When tetragonal ordered Ge0.2Si0.8C [I-4] (on the lattice of SnSi4C5) is calculated with HSE06@PBE, the calculated energy band gap is 2.38 eV.
When Co2Ag3Cu [P2/m] (at 4.5 GPa) is calculated with GGA-PBEsol, the calculated energy band gap is 0.00 eV.
We ran LAK on Lu2ScAlO6 [I4/m] (at 9 GPa) and found that its calculated energy band gap is 4.20 eV.
We ran r²SCAN on rhombohedral Gd2GaAlO6 [R3] and found that its calculated energy band gap is 4.44 eV.
We ran PBE0@PBE on monoclinic ZrCl4 [P2/c] (-1.5% uniaxial strain along [010]) and found that its calculated energy band gap is 5.88 eV.
We ran GW (G₀W₀@PBE) on GeSnO3 [Amm2] and found that its calculated energy band gap is 2.28 eV.
We ran LDA+U on CrVO4-type PVO4 [Cmcm] (spins alternating (001) planes) and found that its calculated energy band gap is 2.46 eV.
When tetragonal Pb2ZrTiO6 [P4mm] (-0.8% biaxial strain in the (001) plane) is calculated with mBJ, the calculated energy band gap is 2.42 eV.
When monoclinic Ga2AlBAs4 [Pm] (+0.75% uniaxial strain along [100]) is calculated with PBEsol0, the calculated energy band gap is 1.82 eV.
When tetragonal MgPbO2 [P4/nmm] is calculated with HSE06@PBE, the calculated energy band gap is 2.81 eV.
When β-AlNi (+1.5% biaxial strain in the (111) plane) is calculated with GGA-PBE, the calculated energy band gap is 0.00 eV. In the lab, unstrained AlNi (CsCl structure, Pm-3m) shows a band gap of 0 eV (metallic, no gap).
We ran GGA-PBE on YRu2P2 [I4/mmm] (+2% uniaxial strain along [001], other dimensions held) and found that its calculated energy band gap is 0.00 eV.
When rhombohedral Sb3As [R-3m] (+3% biaxial strain in the (0001) plane) is calculated with DFT-LDA, the calculated energy band gap is 0.00 eV.
We ran HSE on Ge5Si [P3m1] (-2% biaxial strain in the (0001) plane) and found that its calculated energy band gap is 0.83 eV.
When cubic ordered CaTe0.75Se0.25 [Pm-3m] is calculated with HSE, the calculated energy band gap is 2.48 eV.
When monoclinic Pt2RuCoSi4 [Pm] (at 12 GPa) is calculated with GGA-PBE, the calculated energy band gap is 0.00 eV.
We ran GW (G₀W₀@PBE) on hexagonal ordered In0.5Ga0.5Se [P-6m2] (+1.6% biaxial strain in the (0001) plane) and found that its calculated energy band gap is 0.99 eV.
When tetragonal ordered In0.5Al0.5N [I-42d] is calculated with PBE0@PBE, the calculated energy band gap is 3.11 eV. In the lab, In0.5Al0.5N (alloy, wurtzite, P63mc) shows an optical gap of 2.56 eV (film, sputtered on sapphire, degenerate n-type 10^20-10^21 cm-3, Burstein-Moss shifted).
We ran GW (G₀W₀@PBE) on cubic LaAlO3 [Pm-3m] and found that its calculated energy band gap is 4.68 eV. Experiment gives LaAlO3 (perovskite, R-3c) a band gap of 5.6 eV.
We ran SCAN on tetragonal SiGe2C [P-4m2] (+0.5% uniaxial strain along [100]) and found that its calculated energy band gap is 0.00 eV.
When orthorhombic Ba3Ti2SnO9 [Cmmm] (-2% biaxial strain in the (001) plane) is calculated with GGA-PBE, the calculated energy band gap is 2.32 eV.
When zinc-blende GaN [F-43m] is calculated with GGA-PBEsol, the calculated energy band gap is 1.48 eV. In experiments on it, the band gap is 3.3 eV (zincblende, 0 K, direct).
We ran LAK on orthorhombic IrCu3 [Cmmm] (at 4 GPa) and found that its calculated energy band gap is 0.00 eV.
When Bi2FeAlO6 [R-3] (+1% biaxial strain in the (0001) plane) is calculated with HSE, the calculated energy band gap is 2.78 eV.